DFT results

formula; case; theory; remark; result
bare monoclinic HfO2(001); "surface Hf atom (bonded to 5 O, and to O of the adsorbate; 0.8 Å below the adsorbate-free surface's top heavy atom) beside intact adsorbed CO2, coverage 0.95 per nm²"; r2SCAN ΔSCF on r2SCAN+rVV10 geometries; "its lab check passed, but had no case like this; the surface is metastable, as it has a lower form; less sure for a transition metal in a compound"; "Hf 4f7/2 relative binding energy (substrate line set to zero) 0.13 eV; initial-state component of the Hf 4f7/2 binding energy shift with respect to the substrate line -0.05 eV; Hf 4f7/2 final-state shift vs. the substrate line 0.18 eV"
Rh(111) (clean surface); ordered monolayer of the carboxylic acid C12H25NO2 (R-COOH → RCOO* + ½ H2, R = 11-aminoundecyl), 5.36 molecules per nm², 1 per cell; rev-vdW-DF2; -; "number of gauche defects in the chains 0 per cell; average number of molecule–surface bonds 2 per molecule; bond length ⟨r(O_mol–Rh_surf)⟩ 2.08 Å"
non-crystalline In-Ga oxide of metal composition In:Ga = 2:1; "In atom (bonded to 5 O; 3.47 Å from the defect) at interstitial H (charge -1; as H on metal; nearest metals Ga at 1.6 Å, In at 2.3 Å, In at 2.9 Å, In at 3.5 Å and In at 3.6 Å)"; r²SCAN; "not checked against measurements; a learned potential made the glass; usually not the lowest form at this charge; includes a lasting rearrangement of the glass; without the cell's charged background, about 0.2 eV higher per unit of positive charge; with the core hole its sign may differ"; "In 1s binding energy shift in the initial-state approximation, relative to the In mean in the pristine film 0.25 eV; initial-state In 1s core-level binding energy shift relative to the same atom in the defect-free structure 0.09 eV"
ZB InP; Ge-for-P substitution, charge 0, spin 1/2, about C1 symmetry, nucleus: In with 3 P at 2.56 to 2.58 Å and 1 Ge at 2.58 Å, 2.58 Å from the atom with the most spin; PBEsol on HSE06 geometries; sensitive to the k-mesh; net spin within the atom's Voronoi cell 0.006 electrons